Computed values

tetragonal OsHg$_2$NaO$_4$ (space group I$\bar{4}$m2, #119); r2SCAN+rVV10; energy above the convex hull: 168 meV atom⁻¹; cohesive energy per atom: 3.70 eV per atom; density ρ: 6.28 g/cm^3; ΔH$_f$ (incl. SOC): -0.847 eV per atom